When orthorhombic Pd3Te2(010) on top of cubic TiNiSn(110) is calculated with r²SCAN+rVV10, the shortest nearest-neighbor distance across the interface is 2.50 angstrom and the interfacial dipole shift is 0.64 eV.
When monoclinic MgWO4(11-1) on top of monoclinic HfO2(11-1) is calculated with r²SCAN+rVV10, the work of separation W_sep is 1.61 J/m2, the shortest nearest-neighbor distance across the interface is 1.96 angstrom and the interfacial dipole shift is -0.24 eV.
We ran r²SCAN with HSE06 band edges on HfNi2Ga on InAlAs2(001) (remark: this method failed its lab check) and found that its n-SBH is 0.29 eV and its p-SBH is 1.07 eV.
When hexagonal Ru(10-10) on top of wurtzite-stannite Cu2MgSiSe4(010) is calculated with r²SCAN+rVV10, the shortest nearest-neighbor distance across the interface is 2.46 angstrom and the interfacial dipole shift is 0.17 eV.
We ran r²SCAN+rVV10 on cementite-type Cr3C(011) on top of hexagonal NiSb(10-10) and found that its work of separation W_sep is 3.04 J/m2, its shortest nearest-neighbor distance across the interface is 2.48 angstrom and its work function of Cr3C minus that of NiSb is -0.51 eV.
We ran r²SCAN+rVV10 with HSE06 band edges on I-42d CdSnP2(100) on I-42d CdSnAs2(100), fit 2 (remark: not checked against measurements) and found that its ΔE_v (CdSnP2 relative to CdSnAs2) is -0.44 eV and its ΔE_c (CdSnP2 relative to CdSnAs2) is 0.57 eV.
When interfacial Cl interstitial in C54-TiSi2(311) on Si(111) (areal density 1.3 × 10¹⁴ cm⁻²) is calculated with DFT (r2SCAN) (remark: another sort of site lies lower; an idealized interface; this method failed its lab check), the change in n-type Schottky barrier height (doped − undoped) is 0.00 eV.
We ran r²SCAN+rVV10 on TiN(001) on top of NbB(111) (CrB type) and found that its work of separation W_sep is 2.32 J/m2, its metal–substrate work of adhesion W_a (not exceeding 2σ_metal) is 2.32 J/m2, its contact angle (CA) is 72 ° and its equilibrium interfacial distance d_0 is 2.14 angstrom.
When AgMg(110) on top of Hf-terminated HfB2(0001) (aluminium diboride type) is calculated with r²SCAN+rVV10, the work of separation W_sep is 3.04 J/m2, the metal–substrate work of adhesion W_a (not exceeding 2σ_metal) is 2.18 J/m2, the contact angle (CA) is 0 ° and the equilibrium interfacial distance d_0 is 2.56 angstrom.
When a PtTe2 contact to MoTe2 monolayer is calculated with r²SCAN+rVV10 with HSE06 band edges (remark: this method failed a lab check: a barrier's change between two contacts, against spectra), the n-SBH is 0.577 eV and the p-SBH is 0.799 eV.
When amorphous Al0.7Ca0.3O1.35 on 4H-SiC is calculated with r²SCAN with hybrid band edges (remark: a learned potential made the glass; this method failed a lab check: barrier for electrons), the CBO (Al0.7Ca0.3O1.35 minus 4H-SiC) is 0.902 eV.
When Pm-3m NbIr3(110) on R-3c LaAlO3(10-14) is calculated with r²SCAN+rVV10 (remark: this method failed a lab check: work of separation), the work of separation W_sep is 2.51 J/m2.
We ran r²SCAN+rVV10 with HSE06 band edges on Bi(0001) on top of NaF(001) (rock salt type) and found that its n-SBH is 4.29 eV.
We ran r²SCAN with HSE06 band edges on crystalline Ta3W on amorphous ZrO2 (remark: a learned potential made the glass; doubtful) and found that its p-SBH is 4.12 eV.
When Yb3Si5 on a diamond(111) substrate is calculated with DFT (r2SCAN), the γ_int is 3.32 J/m2.
When monolayer WS2 on Zn(10-10) is calculated with r²SCAN+rVV10, the vacuum level (VL) shift due to the added sheet is 0.125 eV.